Compound & Symmetry & System & Method & Remark & Result \\
\hline
CaIrB & P-6m2 & - & rVV10 & - & volume per atom 17.2 A^3/atom \\
Cs4AuHCl2 & P2/m & - & HSE06 & without LO-TO splitting & highest optical phonon frequency at Γ 395 cm^-1 \\
TiMoCu2Ge4 & P4mm & - & PET-OMat-S (machine-learned potential) & - & elastic tensor component C44 69.63 GPa; polycrystalline Poisson's ratio ν (Hill average) 0.317; aggregate compressional wave velocity V_P 4.963 km/s; S-wave velocity of the polycrystalline material 2.567 km/s; Θ_D (elastic) 347.3 K \\
BaO & P6_3/mmc & 2 GPa & PBEsol & - & wavenumber of the lowest-lying optical phonon at the Brillouin zone centre (negative if imaginary) 73.52 cm^-1 \\
Zn2SnGeAs4 & I-4 & - & SevenNet-l3i5 (machine-learned potential) & - & ΔE_f -0.18 eV atom⁻¹ \\
LaZnGa2 & R-3m & - & HSE06 & - & wavenumber of the lowest-lying optical phonon at the Brillouin zone centre (negative if imaginary) 74.33 cm^-1 \\
RbLiSe & P4/nmm & - & HSE06 & - & largest normal-mode wavenumber at the simulation cell's Brillouin-zone center 356.8 cm^-1 \\
Al5Ga3O12 & P1 & - & PBEsol & doubtful: the cell isn't fully relaxed & volume per atom 8.7 A^3/atom \\